Formula; Symmetry; System; Functional; Remark; Result
NaSrCuF6; P312; neutral Ar interstitial, 27-atom cell; r2SCAN; -; "net spin magnetic moment per cell 6 μB; maximum local spin moment 1.233 μB"
monoclinic RhSbO4; P21/c; (010)-oriented surface, 4.6 Å thin film; HSE06; -; ionization potential 8.54 eV
tetragonal ordered Hf0.5Ti0.5B2; I-4m2; (100)-oriented surface, 9.5 Å thin film; r2SCAN; -; WF 4.67 eV
Au5Cu; P-62m; neutral O interstitial, 36-atom cell, Cu-rich; HSE06; doubtful: it includes the strain energy of another functional's geometry; E_f 1.53 eV
hexagonal Ti3Ni3Ge2Si; P-62m; neutral vacancy on the Ge sublattice, calculated in a cell of 27 atoms; PBEsol+DMFT; -; "maximum dynamically screened moment of a d shell in the paramagnetic state 0.193 μB; largest instantaneous d-shell magnetic moment 1.641 μB"
Ag3Al; P-6m2; -; HSE06; doubtful: the k-mesh, or the interpolation on it, may be too coarse; "N(E) within ~0.2 eV of E_F 0.216 states/eV per atom; mean Fermi velocity ⟨v_F⟩ 10.33 10⁵ m/s"
trigonal Nb3CrAl2C2; P3m1; (11-20)-oriented surface, 7.6 Å thin film; LDA; -; "N(E) within ~0.2 eV of E_F 0.703 states/eV per atom; spin polarization P close to the Fermi level 2.76 %; maximum local spin moment 1.717 μB"
orthorhombic K2Ag2TiSe4; C222; substitutional Ba impurity at the K site, 1 in every 8 substituted; HSE06; -; "unit-cell edge length a 6.163 Å; lattice parameter b 13.55 Å; lattice constant c 6.127 Å; average distance from the impurity site to the 18 nearest atoms 3.913 Å; ΔV/V (per-atom volumes) -0.854 %"
hexagonal Sc2Fe3Al; P63/mmc; -; r2SCAN; -; "N(E) within ~0.4 eV of E_F 0.844 states/eV per atom; spin polarization P close to the Fermi level -37.42 %; maximum local spin moment 2.373 μB"
orthorhombic ZrNbMo; Imma; substitutional W impurity at the Mo site, dopant: W, 8.33%; PBEsol; -; N(E) within ~0.4 eV of E_F 1.039 states/eV per atom
trigonal ordered CdS0.25Se0.75; P3m1; -; r2SCAN; -; "unit-cell edge length a 4.295 Å; lattice constant c 28.01 Å"
Sc2CoGa; Fm-3m; -; TM; not the ground state; "N(E) within ~0.4 eV of E_F 0.548 states/eV per atom; spin polarization P close to the Fermi level 8.00 %; maximum local spin moment 1.458 μB"
tetragonal Ba2PdAu3Ga4; P-4m2; neutral vacancy on the Ga sublattice (site 2 of 3), 30-atom cell, chemical potentials of the pure elements; PET-OMat-S (machine-learned potential); -; E_f 0.74 eV
monoclinic Al2SeSTe; Cc; -; LDA; -; formation energy -0.84 eV per atom
orthorhombic RuIrO4; Cmmm; (010)-oriented surface, 12.6 Å thin film; vdW-DF2; -; N(E) within ~0.2 eV of E_F 0.592 states/eV per atom
tetragonal Ca4MgAg3; P4/mmm; substitutional Au impurity at the Ag site (site 2 of 3), 1 in every 12 substituted; r2SCAN+D3(BJ); -; N(E) within ~0.4 eV of E_F 0.691 states/eV per atom
triclinic Si5CGe4; P1; substitutional Sb impurity at the Ge site (site 4 of 4), 1 in every 12 substituted; HSE06; -; substitution energy 1.09 eV
orthorhombic ordered Cd0.2Hg0.8Te; Imm2; (100)-oriented surface, 9.2 Å thin film; r2SCAN; -; surface formation energy 0.17 J/m²
cubic ScHfRuCo; F-43m; -; BLYP; -; N(E) within ~0.4 eV of E_F 0.513 states/eV per atom
tetragonal PtPd5Ag4; P4/mmm; (110)-oriented surface, 5.9 Å thin film; r2SCAN; -; surface formation energy 1.48 J/m²
tetragonal Ti2NiZn5; I4/mmm; (100)-oriented surface, 9.6 Å thin film; MACE-MPA-0 (machine-learned potential); -; surface formation energy 1.38 J/m²
TiPdSi; Pnma; (010) surface, 7.5 Å film; HISS+SOC; -; WF 4.48 eV
trigonal ordered Mg0.125Cd0.5Zn0.375O; P3m1; neutral Zn on the Cd site (site 2 of 4), 48-atom cell, chemical potentials of the pure elements; HSE06; doubtful: it includes the strain energy of another functional's geometry; E_f -1.21 eV
tetragonal Ca6VO8; I4/mmm; -; AM05; -; "spin polarization P close to the Fermi level 98.04 %; maximum local spin moment 0.930 μB"